First-principles data

Compound; Symmetry; experiment; Functional; Result
rhombohedral Sr₂₄Ca₇PdO₃₂; R3m; -; PBE0; "density ρ 4.77 g cm⁻³; E_hull (compound itself excluded from the hull) 62 meV atom⁻¹"
monoclinic AuTa₃O₈; P2₁/c; -; r2SCAN; "density ρ 9.46 g cm⁻³; E_hull (compound itself excluded from the hull) 109 meV atom⁻¹; cohesion energy 6.77 eV per atom"
Ta5Ge3; I4/mcm; -; r2SCAN; "density ρ 14.13 g cm⁻³; E_hull (compound itself excluded from the hull) -52 meV atom⁻¹; cohesion energy 6.80 eV per atom; DOS(E_F) 0.37 per eV per atom"
pyrite platinum pernitride; -; -; r2SCAN; "density ρ 13.23 g cm⁻³; E_hull (compound itself excluded from the hull) 359 meV atom⁻¹; cohesion energy 4.74 eV per atom"
monoclinic LiMgAg₃; P2₁/m; -; r2SCAN; "density ρ 6.91 g cm⁻³; E_hull (compound itself excluded from the hull) 4 meV atom⁻¹; cohesion energy 2.54 eV per atom; DOS(E_F) 0.28 per eV per atom"
monoclinic AgCuIn₂Te₂Se₂; C2; -; r2SCAN+rVV10; "density ρ 5.91 g cm⁻³; E_hull (compound itself excluded from the hull) 26 meV atom⁻¹; cohesion energy 3.28 eV per atom"
cubic strontium titanate; Pm3̄m; density 5.13 g/cm³ (isometric, single crystal); r2SCAN; "density ρ 5.11 g cm⁻³; E_hull (compound itself excluded from the hull) -46 meV atom⁻¹; cohesion energy 6.45 eV per atom"
hexagonal Hf₄SnC₃; P6₃/mmc; -; PBEsol; "density ρ 12.35 g cm⁻³; E_hull (compound itself excluded from the hull) 1 meV atom⁻¹; DOS(E_F) 0.27 per eV per atom"
Bi2TiO5; Cmc21; -; PBEsol; "density ρ 7.51 g cm⁻³; E_hull (compound itself excluded from the hull) 19 meV atom⁻¹"
Au5Sn7; C2/m; -; r2SCAN+rVV10; "density ρ 10.55 g cm⁻³; cohesion energy 3.67 eV per atom; DOS(E_F) 0.36 per eV per atom"
tetragonal MgCdGe₂P₄; I4̄; -; r2SCAN; "density ρ 3.79 g cm⁻³; E_hull (compound itself excluded from the hull) 0 meV atom⁻¹; cohesion energy 3.30 eV per atom"
trigonal GeSb₄S₇; P3̄m1; -; r2SCAN+D4; "density ρ 4.58 g cm⁻³; E_hull (compound itself excluded from the hull) 92 meV atom⁻¹"